Compound & System & Theory & Remark & Result \\
\hline
a-InGaZnO (In:Ga:Zn = 5:1:6) & In atom (neighbours O at 2.15, 2.15, 2.17, 2.20, 2.20 and 2.31 Å; nearest metal In at 3.13 Å; 5.35 Å from the defect) at an O vacancy (charge +1; the missing O was bonded to 1 In and 2 Zn; nearest metals Zn at 1.9 Å, Zn at 1.9 Å, In at 2.3 Å, Zn at 2.8 Å and Zn at 3.1 Å) & LAK on r2SCAN geometries & a learned potential made the glass; it may ionize in a larger cell; this form is never the stable one in HSE06 & s-channel spin population in the atom's projector augmented-wave sphere 0.003 electrons; p-projected spin density integrated over the atomic PAW sphere 0.002 electrons; on-site d spin population (PAW sphere) 0.001 electrons \\
a-InGaZnO (In:Ga:Zn = 1:1:4) & Zn atom (neighbours O at 1.86, 1.90 and 2.01 Å; nearest metal Zn at 2.76 Å; 1.89 Å from the defect) at an O vacancy (charge +1; the missing O was bonded to 1 In and 3 Zn; nearest metals Zn at 1.7 Å, Zn at 1.7 Å, Zn at 1.9 Å, In at 2.4 Å and Ga at 3.6 Å) & HSE06 on r2SCAN geometries & a learned potential made the glass; this form is never the stable one in HSE06 & s-channel spin population in the atom's projector augmented-wave sphere 0.010 electrons; p-projected spin density integrated over the atomic PAW sphere 0.029 electrons; on-site d spin population (PAW sphere) 0.026 electrons \\
InGaZnO$_4$ (amorphous, low density, 4.75 g/cm³) & Ga atom (neighbours O at 1.84, 1.84, 1.84 and 1.88 Å; nearest metal In at 2.94 Å; 4.23 Å from the defect) at an O vacancy holding one H (charge 0; as H on metal; the missing O was bonded to 2 In and 1 Ga; nearest metals Ga at 1.8 Å, In at 2.2 Å, In at 2.4 Å, Ga at 3.3 Å and Zn at 3.3 Å) & LAK on r2SCAN geometries & a learned potential made the glass; it may ionize in a larger cell; this form is never the stable one in HSE06 & s-channel spin population in the atom's projector augmented-wave sphere 0.011 electrons; p-projected spin density integrated over the atomic PAW sphere 0.008 electrons; on-site d spin population (PAW sphere) 0.001 electrons \\
amorphous ternary oxide containing gallium and zinc in a mole ratio of 1 to 1 & Ga atom (neighbours O at 1.82, 1.83, 1.84 and 1.88 Å; H at 2.08 Å; nearest metal Zn at 2.87 Å; 2.0 Å from the defect) at an O vacancy holding two H (charge +1; as two H on metals; the missing O was bonded to 2 Ga and 1 Zn; nearest metals Ga at 2.0 Å, Zn at 2.0 Å, Ga at 2.4 Å, Zn at 3.1 Å and Ga at 3.2 Å) & LAK on r2SCAN geometries & a learned potential made the glass; the structure isn't a minimum in HSE06; this form is never the stable one in HSE06 & s-channel spin population in the atom's projector augmented-wave sphere -0.003 electrons; p-projected spin density integrated over the atomic PAW sphere 0.001 electrons; on-site d spin population (PAW sphere) 0.011 electrons \\
a-InGaZnO (In:Ga:Zn = 5:1:3) & Zn atom (neighbours O at 1.91, 1.96 and 1.96 Å; nearest metal Ga at 2.84 Å; 1.73 Å from the defect) at an O vacancy (charge +1; the missing O was bonded to 1 In, 1 Ga and 1 Zn; nearest metals Ga at 1.6 Å, Zn at 1.7 Å, In at 2.3 Å, Zn at 3.4 Å and In at 3.5 Å) & LAK on r2SCAN geometries & a learned potential made the glass; it may ionize in a larger cell; this form is never the stable one in HSE06 & s-channel spin population in the atom's projector augmented-wave sphere 0.027 electrons; p-projected spin density integrated over the atomic PAW sphere 0.042 electrons; on-site d spin population (PAW sphere) 0.015 electrons \\
a-InGaZnO (In:Ga:Zn = 2:1:3) & In atom (neighbours O at 2.11, 2.12, 2.15, 2.21, 2.25 and 2.39 Å; nearest metal Zn at 2.93 Å; 5.15 Å from the defect) at an O vacancy (charge +1; the missing O was bonded to 1 In, 1 Ga and 2 Zn; nearest metals Ga at 1.8 Å, Zn at 2.2 Å, Zn at 2.3 Å, In at 2.5 Å and Zn at 3.5 Å) & HSE06 on r2SCAN geometries & a learned potential made the glass; this form is never the stable one in HSE06 & s-channel spin population in the atom's projector augmented-wave sphere 0.001 electrons; p-projected spin density integrated over the atomic PAW sphere 0.001 electrons; on-site d spin population (PAW sphere) 0.001 electrons \\
a-InGaZnO (In:Ga:Zn = 2:3:1) & Ga atom (neighbours O at 1.88, 1.89 and 1.90 Å; nearest metal Ga at 3.02 Å; 2.08 Å from the defect) with the most spin in its sphere at an O vacancy holding two H (charge +1; as H2; the missing O was bonded to 1 In, 2 Ga and 1 Zn; nearest metals Ga at 2.1 Å, Ga at 2.3 Å, In at 2.4 Å, Zn at 2.8 Å and Ga at 3.4 Å) & r²SCAN & a learned potential made the glass; this form is never the stable one in HSE06 & s-channel spin population in the atom's projector augmented-wave sphere 0.124 electrons; p-projected spin density integrated over the atomic PAW sphere 0.107 electrons; on-site d spin population (PAW sphere) 0.004 electrons \\
a-InGaZnO (In:Ga:Zn = 1:3:6) & O atom (neighbours Zn at 1.90 Å (which has 4 O), Zn at 2.01 Å (4 O), Zn at 2.06 Å (5 O), In at 2.14 Å (5 O); 5.07 Å from the defect) at interstitial H (charge 0; as H on metal; nearest metals Zn at 1.7 Å, Zn at 1.7 Å, Zn at 2.8 Å, Zn at 3.0 Å and Zn at 3.1 Å) & LAK on r2SCAN geometries & a learned potential made the glass; the structure isn't a minimum in HSE06; this form is never the stable one in HSE06 & s-channel spin population in the atom's projector augmented-wave sphere 0.002 electrons; p-projected spin density integrated over the atomic PAW sphere 0.091 electrons \\
amorphous In-Zn oxide (In:Zn = 1:1) & In atom (neighbours O at 2.14, 2.16, 2.19, 2.30, 2.37 and 2.40 Å; nearest metal Zn at 3.27 Å; 4.62 Å from the defect) at an O vacancy (charge +1; the missing O was bonded to 2 In and 1 Zn; nearest metals In at 1.9 Å, In at 2.0 Å, Zn at 2.1 Å, Zn at 3.4 Å and Zn at 3.4 Å) & r²SCAN & a learned potential made the glass; it may ionize in a larger cell; this form is never the stable one in HSE06 & s-channel spin population in the atom's projector augmented-wave sphere 0.003 electrons; p-projected spin density integrated over the atomic PAW sphere 0.001 electrons; on-site d spin population (PAW sphere) 0.000 electrons \\
amorphous In-Ga-Zn oxide (In:Ga:Zn = 1:4:1) & O atom (neighbours Ga at 1.82 Å (which has 3 O), Zn at 1.88 Å (4 O), Zn at 1.94 Å (4 O); 2.67 Å from the defect) at an O vacancy (charge +1; the missing O was bonded to 3 Ga; nearest metals Ga at 1.8 Å, Ga at 2.0 Å, Ga at 2.2 Å, Zn at 2.9 Å and Ga at 2.9 Å) & LAK on r2SCAN geometries & a learned potential made the glass; it may ionize in a larger cell; this form is never the stable one in HSE06 & s-channel spin population in the atom's projector augmented-wave sphere 0.007 electrons; p-projected spin density integrated over the atomic PAW sphere 0.079 electrons \\
amorphous Ga-Zn oxide (Ga:Zn = 2:1) & Ga atom (neighbours O at 1.82, 1.84 and 1.88 Å; nearest metal Ga at 2.74 Å; 1.58 Å from the defect) with the most spin in its sphere at an O vacancy (charge +1; the missing O was bonded to 3 Ga; nearest metals Ga at 1.6 Å, Ga at 1.9 Å, Ga at 2.1 Å, Zn at 3.2 Å and Ga at 3.2 Å) & LAK on r2SCAN geometries & a learned potential made the glass; this form is never the stable one in HSE06 & s-channel spin population in the atom's projector augmented-wave sphere 0.069 electrons; p-projected spin density integrated over the atomic PAW sphere 0.079 electrons; on-site d spin population (PAW sphere) 0.011 electrons \\
am-Ga$_2$O$_3$ & Ga atom (neighbours O at 1.92, 1.93, 1.94, 1.96 and 2.01 Å; nearest metal Ga at 2.92 Å; 5.17 Å from the defect) at an O vacancy (charge +1; the missing O was bonded to 3 Ga; nearest metals Ga at 1.9 Å, Ga at 2.4 Å, Ga at 3.0 Å, Ga at 3.2 Å and Ga at 3.7 Å) & r²SCAN & a learned potential made the glass; this form is never the stable one in HSE06 & s-channel spin population in the atom's projector augmented-wave sphere 0.004 electrons; p-projected spin density integrated over the atomic PAW sphere 0.003 electrons; on-site d spin population (PAW sphere) 0.001 electrons \\
amorphous ternary oxide containing gallium and zinc in a mole ratio of 5 to 1 & Ga atom (neighbours O at 1.86, 1.86, 1.88 and 1.89 Å; nearest metal Ga at 2.94 Å; 4.07 Å from the defect) at an O vacancy holding two H (charge +1; as one H on metal and a hydroxyl; the missing O was bonded to 3 Ga; nearest metals Ga at 1.8 Å, Ga at 1.9 Å, Ga at 2.3 Å, Zn at 2.8 Å and Ga at 3.0 Å) & HSE06 on r2SCAN geometries & a learned potential made the glass; this form is never the stable one in HSE06 & s-channel spin population in the atom's projector augmented-wave sphere 0.002 electrons; p-projected spin density integrated over the atomic PAW sphere 0.000 electrons; on-site d spin population (PAW sphere) 0.000 electrons \\
a-InGaZnO (In:Ga:Zn = 1:1:2) & Zn atom (neighbours O at 1.92, 1.97, 2.05 and 2.05 Å; H at 1.70 Å; nearest metal In at 2.91 Å; 1.7 Å from the defect) at interstitial H (charge 0; as H on metal; nearest metals Zn at 1.7 Å, Ga at 2.0 Å, Zn at 2.3 Å, Ga at 2.5 Å and Ga at 3.4 Å) & HSE06 on r2SCAN geometries & a learned potential made the glass; the structure isn't a minimum in HSE06; this form is never the stable one in HSE06 & s-channel spin population in the atom's projector augmented-wave sphere -0.010 electrons; p-projected spin density integrated over the atomic PAW sphere -0.002 electrons; on-site d spin population (PAW sphere) 0.070 electrons \\
amorphous In-Ga oxide (In:Ga = 1:5) & Ga atom (neighbours O at 1.87, 1.88 and 1.88 Å; nearest metal Ga at 3.12 Å; 1.55 Å from the defect) with the most spin in its sphere at an O vacancy (charge +1; the missing O was bonded to 3 Ga; nearest metals Ga at 1.5 Å, Ga at 2.4 Å, Ga at 2.7 Å, Ga at 2.8 Å and Ga at 3.1 Å) & r²SCAN & a learned potential made the glass; it may ionize in a larger cell; this form is never the stable one in HSE06 & s-channel spin population in the atom's projector augmented-wave sphere 0.171 electrons; p-projected spin density integrated over the atomic PAW sphere 0.101 electrons; on-site d spin population (PAW sphere) 0.000 electrons \\
amorphous Ga-Zn oxide (Ga:Zn = 1:5) & Ga atom (neighbours O at 1.84, 1.90 and 1.92 Å; H at 1.57 Å; nearest metal Zn at 2.81 Å; 1.57 Å from the defect) at an O vacancy holding one H (charge 0; as H on metal; the missing O was bonded to 1 Ga and 2 Zn; nearest metals Ga at 1.6 Å, Zn at 2.1 Å, Zn at 2.9 Å, Zn at 3.1 Å and Zn at 3.5 Å) & HSE06 on r2SCAN geometries & a learned potential made the glass; this form is never the stable one in HSE06 & s-channel spin population in the atom's projector augmented-wave sphere 0.001 electrons; p-projected spin density integrated over the atomic PAW sphere 0.005 electrons; on-site d spin population (PAW sphere) 0.000 electrons \\